First-principles data

At the DFT-HSE06 level, trigonal Ba3Se2Te (space group P-3m1) shows a calculated band gap of 2.5 eV.
According to DFT-PBEsol, tetragonal Mg2YSi2 (space group P4/mmm) (biaxial ε∥ = +1.6%, (001) plane) has a calculated band gap of 0.0 eV.
According to HISS, delta-Al3Ni2 (space group P-3m1) has a calculated band gap of 0.0 eV.
At the DFT-PBEsol level, cubic NiIn2 (space group Fm-3m) (biaxially strained by +2% in the (001) plane, cell otherwise fixed) shows a calculated band gap of 0.0 eV.
At the DFT (LDA) level, monoclinic TlAuI2 (space group C2/m) shows a calculated band gap of 1.6 eV.
At the DFT (LDA) level, trigonal Ti3STe5 (space group P3m1) (constrained to the Zr3STe5 lattice) shows a calculated band gap of 0.0 eV.
At the SCAN+rVV10 level, rhombohedral In3Te4 (space group R-3m) shows a calculated band gap of 0.0 eV.
At the HSEsol+SOC level, hexagonal La2GaSn2Ge (space group P-6m2) shows a calculated band gap of 0.0 eV.
According to HSE12s, rhombohedral TiMo6 (space group R-3m) has a calculated band gap of 0.0 eV.
According to DFT-HSE06, Al4P3As (space group I-42m) (+1.2% uniaxial strain along [001]) has a calculated band gap of 2.1 eV.
At the HSE06+D3 level, cubic GeF4 (space group I-43m) (under 6 GPa pressure) shows a calculated band gap of 7.7 eV.
At the DFT-HSE06 level, cubic NaSrAlH6 (space group F-43m) ([001]–[110] shear strain: +4.5%) shows a calculated band gap of 3.6 eV.